First-principles data

Q: What does SevenNet-0 (machine-learned potential) give for the (100) face of orthorhombic CoFe (space group No. 65) (t_film = 6.9 Å)?
A: The E_surf is 2.64 J m⁻².

Task: estimate the r²SCAN result for the (11-20) face of rhombohedral ordered Rb0.5K0.5H (space group No. 166) (t_film = 8.3 Å) (remark: doubtful: it includes the strain energy of another functional's geometry).
Answer: E_surf 0.30 J m⁻²

Task: estimate the GGA-PBEsol result for the (11-20) face of CuPt-ordered In0.5Ga0.5Sb (t_film = 8.9 Å).
Answer: E_surf 0.46 J m⁻²

As measured, SiO2 (quartz, P3121) has a mean surface energy of 0.78 J/m² (powder).
Q: What does GGA-PBEsol give for the (0001) face of α-quartz silica (space group No. 154) (t_film = 10.9 Å)?
A: The E_surf is 2.38 J m⁻².

Task: estimate the GGA-PBEsol result for the (100) face of orthorhombic CNTi4 (space group No. 65) (t_film = 10.6 Å) (remark: doubtful: it includes the strain energy of another functional's geometry).
Answer: E_surf 2.96 J m⁻²

Task: estimate the GGA-PBE result for the (11-20) face of hexagonal MoN2Nb (space group No. 187) (t_film = 7.2 Å) (remark: doubtful: it includes the strain energy of another functional's geometry).
Answer: E_surf 2.30 J m⁻²

Task: estimate the GGA-PBE result for the (100) surface of Cd3SSeTe (space group Imm2) (6.6 Å film).
Answer: E_surf 0.27 J m⁻²

Q: What does PBE+D3(BJ) give for the (110) face of cubic AlN (aluminum nitride) (space group No. 216) (t_film = 4.6 Å) (remark: doubtful: it includes the strain energy of another functional's geometry)?
A: The E_surf is 2.84 J m⁻².

Q: What does GGA-PBEsol give for the (010) face of orthorhombic Mg2SnO4 (magnesium orthostannate) (space group No. 55) (t_film = 14.7 Å)?
A: The E_surf is 1.07 J m⁻².

Q: What does PET-MAD-S 1.6+D3(BJ) (machine-learned potential) give for the (001) face of FeSi-type ruthenium monosilicide (space group No. 198) (t_film = 7.0 Å)?
A: The E_surf is 2.76 J m⁻².

Q: What does EAM (force field) give for the (001) face of monoclinic Al4Ni3 (space group No. 12) (t_film = 13.7 Å)?
A: The E_surf is 1.64 J m⁻².

Task: estimate the GGA-PBE result for the (100) face of orthorhombic ordered In0.8Ga0.2As (space group No. 44) (t_film = 6.5 Å).
Answer: E_surf 0.49 J m⁻²

Task: estimate the rev-vdW-DF2 result for the (11-20) face of trigonal ordered Si1.5Sn0.5C (space group No. 156) (t_film = 3.5 Å) (remark: doubtful: it includes the strain energy of another functional's geometry).
Answer: E_surf 0.74 J m⁻²

Q: What does MACE-MPA-0 (machine-learned potential) give for the (11-20) face of trigonal CoCuSn2 (space group No. 164) (t_film = 6.0 Å)?
A: The E_surf is 0.99 J m⁻².

Task: estimate the GGA-PBE result for the (001) face of α-PbO2-type tin dioxide (space group No. 60) (t_film = 7.9 Å).
Answer: E_surf 1.36 J m⁻²

Q: What does GGA-PBEsol give for the (11-20) surface of TiWTaC3 (space group P3m1) (7.7 Å film)?
A: The E_surf is 3.45 J m⁻².

Task: estimate the GGA-PBEsol result for the (110) face of tetragonal NbAs (niobium arsenide) (space group No. 109) (t_film = 3.6 Å).
Answer: E_surf 2.00 J m⁻²

Task: estimate the GGA-PBEsol result for the (100) face of tetragonal Al2BaTe4 (space group No. 97) (t_film = 4.2 Å).
Answer: E_surf 0.23 J m⁻²

Task: estimate the GGA-PBEsol result for the (010) surface of Ta2O5 (space group Cmmm) (13.1 Å film) (remark: doubtful: it includes the strain energy of another functional's geometry).
Answer: E_surf 0.78 J m⁻²

Task: estimate the GGA-PBEsol result for the (101) face of CuAl2-type iron digermanide (t_film = 3.7 Å) (remark: not the ground state).
Answer: E_surf 1.32 J m⁻²

In the lab, Ti (P63/mmc) shows a mean surface energy of 1.7 J/m².
Q: What does MACE-MPA-0 (machine-learned potential) give for the (0001) surface of α-Ti (space group P63/mmc) (7.0 Å film)?
A: The E_surf is 1.82 J m⁻².

Q: What does GGA-PBE give for the (010) face of orthorhombic Sr2CuO3 (distrontium cuprate) (space group No. 71) (t_film = 4.0 Å)?
A: The E_surf is 0.88 J m⁻².

Q: What does GGA-PBEsol give for the (110) face of tetragonal NiW (space group No. 123) (t_film = 9.4 Å)?
A: The E_surf is 3.11 J m⁻².

Task: estimate the GGA-PBE result for the (110) face of AlSb (aluminum antimonide) (t_film = 13.1 Å).
Answer: E_surf 0.55 J m⁻²

Q: What does GGA-PBEsol give for the (110) face of tetragonal NbP (niobium phosphide) (space group No. 109) (t_film = 10.6 Å)?
A: The E_surf is 2.52 J m⁻².

Q: What does PET-OMat-S (machine-learned potential) give for the (100) face of orthorhombic ordered CrP0.5As0.5 (space group No. 31) (t_film = 7.8 Å)?
A: The E_surf is 1.65 J m⁻².

Task: estimate the GGA-PBE result for the (010) face of orthorhombic ordered Sc0.5In0.5N (space group No. 59) (t_film = 9.0 Å) (remark: doubtful: it includes the strain energy of another functional's geometry).
Answer: E_surf 0.74 J m⁻²

Measurements on the (110) surface of GaP (F-43m) find a surface energy of 1.9 J/m² (zinc-blende, (110) face).
Task: estimate the PET-OMat-S (machine-learned potential) result for the (110) face of GaP (gallium phosphide) (t_film = 11.6 Å).
Answer: E_surf 0.74 J m⁻²

Q: What does r²SCAN give for the (100) face of tetragonal NRuW (space group No. 129) (t_film = 4.2 Å)?
A: The E_surf is 2.27 J m⁻².

Task: estimate the GGA-PBE result for the (110) face of zinc-blende indium nitride (t_film = 8.9 Å).
Answer: E_surf 1.27 J m⁻²

Task: estimate the LDA result for the (11-20) face of trigonal Ca2ClSb (space group No. 156) (t_film = 9.2 Å) (remark: doubtful: it includes the strain energy of another functional's geometry).
Answer: E_surf 0.58 J m⁻²

Q: What does GGA-PBEsol give for the (100) surface of TiW4 (space group C2/m) (12.8 Å film)?
A: The E_surf is 3.69 J m⁻².